TiCoAs in Pnma
functional: PBE
atomic volume: 13.6 Å^3/atom

HfMoN2 in P-6, +3% uniaxial strain along [0001]
functional: MACE-MPA-0 (machine-learned potential)
atomic volume: 12.0 Å^3/atom

Na₂ZnHfO₄ in C2/m, No. 12
functional: SevenNet-l3i5+D3(BJ) (machine-learned potential)
atomic volume: 11.6 Å^3/atom

CaLaAlO4 in I4mm
functional: PBE
atomic volume: 12.4 Å^3/atom

TaNb₅N₆ in P6̄2m, No. 189
functional: CHGNet 0.3.0 (machine-learned potential)
atomic volume: 10.9 Å^3/atom

In₇PAs₅Sb in R3m, No. 160
functional: LDA
atomic volume: 28.1 Å^3/atom

Ca₂ZrSnO₆ in P4/mmm, No. 123, at 2.5 GPa
functional: PET-MAD-S 1.6+D3(BJ) (machine-learned potential)
atomic volume: 13.1 Å^3/atom

Hf₃TaNb₂C₆ in P3̄m1, No. 164, +1.2% equibiaxial strain in (112̄0)
functional: PET-MAD-S 1.6 (machine-learned potential)
atomic volume: 11.9 Å^3/atom